Simulation summary

Q: What does PET-MAD-S 1.6+D3(BJ) (machine-learned potential) give for H (hydrogen) in I4/mmm (+1.2% strain applied along the [001] axis)?
A: The E(ε) − E(0) is 0.074 meV atom⁻¹ and the uniaxial stress σ (positive in tension) is 0.073 GPa.

Q: What does CHGNet 0.3.0+D3(BJ) (machine-learned potential) give for TiSn2S2Se4 in P3m1 (+1% uniaxial strain along [11-20])?
A: The E(ε) − E(0) is 0.288 meV atom⁻¹ and the uniaxial stress σ (positive in tension) is 0.416 GPa.

Task: estimate the vdW-DF-cx result for LiSbTe₂ in P3̄m1 (-2% strain applied along the [0001] axis).
Answer: E(ε) − E(0) 1.552 meV atom⁻¹ and uniaxial stress σ (positive in tension) -0.867 GPa

Task: estimate the LDA result for Hf₄SO₇ in P1 (-2% strain applied along the [010] axis).
Answer: E(ε) − E(0) 2.685 meV atom⁻¹ and uniaxial stress σ (positive in tension) -3.504 GPa

Task: estimate the MACE-MPA-0 (machine-learned potential) result for HfTa₂MoC₄ in R3m (+3% axial strain along [11̄00] at fixed cross-section).
Answer: E(ε) − E(0) 17.51 meV atom⁻¹ and uniaxial stress σ (positive in tension) 16.00 GPa

Task: estimate the MACE-MPA-0 (machine-learned potential) result for B2 ScRu (-3.6% axial strain along [001] at fixed cross-section).
Answer: E(ε) − E(0) 18.45 meV atom⁻¹ and uniaxial stress σ (positive in tension) -10.12 GPa

Q: What does PET-OMAD-S+D3(BJ) (machine-learned potential) give for Pb₂AlNbO₆ in P4/mmm (+1.5% equibiaxial strain in (001))?
A: The E(ε) − E(0) is 5.801 meV atom⁻¹ and the mean in-plane stress (negative in compression) is 5.042 GPa.

Task: estimate the GFN1-xTB (tight binding) result for CuPt-ordered GaAlAs2 in R3m (+3.6% uniaxial strain along [0001]).
Answer: E(ε) − E(0) 8.424 meV atom⁻¹ and uniaxial stress σ (positive in tension) 3.263 GPa

Task: estimate the rigid-ion Morse (force field) result for LiNbO3-type zinc metagermanate (+2% equibiaxial strain in (0001)).
Answer: E(ε) − E(0) 10.78 meV atom⁻¹ and mean in-plane stress (negative in compression) 8.880 GPa

Q: What does PBEsol give for GaAl₂Sb₃ in P3m1 (+2.4% biaxial (101̄0) strain at constant perpendicular cell length)?
A: The E(ε) − E(0) is 12.53 meV atom⁻¹ and the mean in-plane stress (negative in compression) is 2.765 GPa.

Task: estimate the vdW-DF-cx result for K2NiF4-type Ca2SiO4 in I4/mmm (-1% biaxial strain in the (110) plane).
Answer: E(ε) − E(0) 2.739 meV atom⁻¹ and mean in-plane stress (negative in compression) -4.205 GPa

Q: What does PET-MAD-S 1.6+D3(BJ) (machine-learned potential) give for LaOBiS2 in P4/nmm (+1.5% uniaxial strain along [110])?
A: The E(ε) − E(0) is 2.140 meV atom⁻¹ and the uniaxial stress σ (positive in tension) is 2.026 GPa.

Task: estimate the MACE-MPA-0 (machine-learned potential) result for PbSnSTe in Pmm2 (+1.5% biaxial strain in the (001) plane).
Answer: E(ε) − E(0) 2.930 meV atom⁻¹ and mean in-plane stress (negative in compression) 0.977 GPa

Q: What does PBEsol give for Ca₃Ag₃SbPAs in P6̄ (-1% equibiaxial strain in (0001))?
A: The E(ε) − E(0) is 1.684 meV atom⁻¹ and the mean in-plane stress (negative in compression) is -1.239 GPa.

Q: What does r2SCAN give for ordered KCl₀.₅Br₀.₅ in R3̄m (-0.5% equibiaxial strain in (0001))?
A: The E(ε) − E(0) is 0.187 meV atom⁻¹ and the mean in-plane stress (negative in compression) is -0.124 GPa.

Task: estimate the PET-OMat-S (machine-learned potential) result for SnSb₂Se₂Te₂ in R3̄m (-1.6% equibiaxial strain in (0001)).
Answer: E(ε) − E(0) 3.444 meV atom⁻¹ and mean in-plane stress (negative in compression) -1.154 GPa

Q: What does CHGNet 0.3.0 (machine-learned potential) give for NiAs-type MoN in P63/mmc (-2.25% biaxial strain in the (11-20) plane, other dimensions held)?
A: The E(ε) − E(0) is 25.92 meV atom⁻¹ and the mean in-plane stress (negative in compression) is -18.52 GPa.

Task: estimate the PET-OMat-S (machine-learned potential) result for orthorhombic magnesium silicon nitride in Pna2₁ (sheared by +4.5% between the [010] and [001] axes).
Answer: E(ε) − E(0) 8.506 meV atom⁻¹ and shearing stress 5.569 GPa

Q: What does PET-MAD-S 1.6 (machine-learned potential) give for Ga₄Al₂N₃As₃ in P3m1 (-2% equibiaxial strain in (0001))?
A: The E(ε) − E(0) is 7.310 meV atom⁻¹ and the mean in-plane stress (negative in compression) is -3.683 GPa.

Q: What does MACE-MPA-0 (machine-learned potential) give for ordered MgGe₀.₅Si₀.₅N₂ in Pc (sheared by +4.5% between the [100] and [010] axes)?
A: The E(ε) − E(0) is 5.601 meV atom⁻¹ and the shearing stress is 3.448 GPa.

Q: What does PET-MAD-S 1.6+D3(BJ) (machine-learned potential) give for α-silicon nitride (+1.6% equibiaxial strain in (0001))?
A: The E(ε) − E(0) is 7.813 meV atom⁻¹ and the mean in-plane stress (negative in compression) is 7.449 GPa.

Task: estimate the PBE+D3(BJ) result for PbSiP₂ in P3m1 (-0.8% equibiaxial strain in (0001)).
Answer: E(ε) − E(0) 1.404 meV atom⁻¹ and mean in-plane stress (negative in compression) -1.093 GPa

Q: What does PET-OMAD-S (machine-learned potential) give for beta-Ge3N4 in P63/m (+2.25% uniaxial strain along [1-100], other dimensions held)?
A: The E(ε) − E(0) is 5.565 meV atom⁻¹ and the uniaxial stress σ (positive in tension) is 6.377 GPa.

Task: estimate the PET-OMat-S (machine-learned potential) result for ordered Mg₀.₅Cd₀.₅S in R3m (-1% equibiaxial strain in (0001)).
Answer: E(ε) − E(0) 1.407 meV atom⁻¹ and mean in-plane stress (negative in compression) -0.946 GPa

Q: What does PET-OMat-S (machine-learned potential) give for α-Sr2VO4 in I4/mmm (+1.5% biaxial strain in the (110) plane, other dimensions held)?
A: The E(ε) − E(0) is 5.384 meV atom⁻¹ and the mean in-plane stress (negative in compression) is 3.926 GPa.

Q: What does PET-MAD-S 1.6 (machine-learned potential) give for a sheet of C (carbon) (biaxial strain ε_∥ = -1.5%)?
A: The E(ε) − E(0) is 14.01 meV atom⁻¹ and the average in-plane stress σ_2D (+ tensile, − compressive) is -6.535 N/m.

Q: What does PBE give for HfO2 in P42/nmc (+1% uniaxial strain along [001])?
A: The E(ε) − E(0) is 0.761 meV atom⁻¹ and the uniaxial stress σ (positive in tension) is 2.524 GPa.

Task: estimate the PET-OMat-S (machine-learned potential) result for W₂AlN in P6₃/mmc (-3% equibiaxial strain in (112̄0)).
Answer: E(ε) − E(0) 29.37 meV atom⁻¹ and mean in-plane stress (negative in compression) -11.85 GPa

Task: estimate the r2SCAN+D3(BJ) result for ZrSnSe₄ in P3̄m1 (-2% equibiaxial strain in (0001)).
Answer: E(ε) − E(0) 9.556 meV atom⁻¹ and mean in-plane stress (negative in compression) -3.008 GPa

Task: estimate the MACE-MPA-0 (machine-learned potential) result for LuScSi₂O₇ in C2 (sheared by +1.8% between the [010] and [001] axes).
Answer: E(ε) − E(0) 0.974 meV atom⁻¹ and shearing stress 1.411 GPa

Q: What does PET-MAD-S 1.6 (machine-learned potential) give for ordered Ge₀.₅Si₀.₅O₂ in P4̄2₁m (+0.5% strain applied along the [001] axis)?
A: The E(ε) − E(0) is 0.346 meV atom⁻¹ and the uniaxial stress σ (positive in tension) is 2.578 GPa.

Task: estimate the PET-OMat-S (machine-learned potential) result for Sn₂C₃Si₃ in Cm (+1.5% strain applied along the [001] axis).
Answer: E(ε) − E(0) 2.114 meV atom⁻¹ and uniaxial stress σ (positive in tension) 2.915 GPa